Calculated properties

crystal	system	method	remark	result
ZnF/Ru(0001)	-	RPBE//rev-vdW-DF2	the same calculation in rev-vdW-DF2 missed its lab check	formation energy w.r.t. Zn(s) + HF(g) + H₂(g) -0.97 eV
cyclo[C(CH₂CH₃)CH₂CH₂CHCH](ads) on Rh(211)	-	r2SCAN+rVV10//rev-vdW-DF2	the same calculation in rev-vdW-DF2 missed its lab check; the slab's lower magnetic state isn't used	reaction energy of formation from gaseous CH₄ and gaseous H₂ 4.52 eV
interstitial O in loosely packed, low-density amorphous InGaZnO₄ (5.53 g/cm³)	at a site where it rests at charge 0 as a peroxide ion, with O bonded to Zn at 2.00 Å, In at 2.12 Å, Zn at 2.35 Å, In at 2.64 Å, and O bonded to In at 2.09 Å, Fermi level at the conduction band minimum, against ½O2	r2SCAN	a learned potential made the glass; not checked against measurements, and a related check on crystals missed; one site in one model	formation energy in charge state 0 0.93 eV; formation energy in charge state -2 -1.73 eV
BBB/Mo(110)	-	RPBE//rev-vdW-DF2	the same calculation in rev-vdW-DF2 missed its lab check	reaction energy of formation from gaseous BH₃ and gaseous H₂ -3.25 eV